Simulation summary

According to DFT (r2SCAN), Al substituted at Sc sites of the Al3Sc(111)/wurtzite AlN(000-1) coincidence interface, N-terminated on the AlN side (1 antisite/1.16 nm², 4:13 surface-cell match, twist angle 13.9°, strain in AlN of 3.2% and 3.2%) (remark: not checked against measurements; an idealized interface, with no sites tried inside the AlN) has a segregation energy from a substitutional site in bulk Al3Sc (negative if bound) (most stable site) of -1.69 eV.